DFT results

| crystal | space group | system | theory | result | observed |
|---|---|---|---|---|---|
| Al2InAs3 | I-4m2 | - | PET-MAD-S 1.6 (machine-learned potential) | volume per atom 24.6 A^3/atom | - |
| InBi2SbS6 | Cm | 2D sheet, thickness 1 layer | PBE+D3 | ionization potential 6.61 eV | - |
| Ge5SiN8 | Pm | - | WC | calculated widest DOS gap near the Fermi level E_F 2.242 eV; calculated ε(lowest unoccupied) − ε(highest occupied) 2.242 eV | - |
| MgSiN2 | R-3m | Mg-site Li, 1 of 7 replaced | DFT-PBEsol | substitution energy E_sub 1.53 eV | - |
| Al2PSb | Pm | - | DFT-PBE | enthalpy of formation -0.34 eV/atom | - |
| chalcopyrite GaCuSe2 | - | (110) surface, 9.9 Å thick film | hybrid DFT (HSE06) | ionization potential 5.87 eV | - |
| KI | Fm-3m | (001) surface, 7.0 Å thick film | DFT-PBE | conduction band minimum below the vacuum level 1.82 eV | KI (Fm-3m): electron affinity 1.1 eV |
| Mg3ZnCd2Te6 | Cm | (010) surface, 20.4 Å film | CHGNet 0.3.0 (machine-learned potential) | surface energy σ 0.14 J/m^2 | - |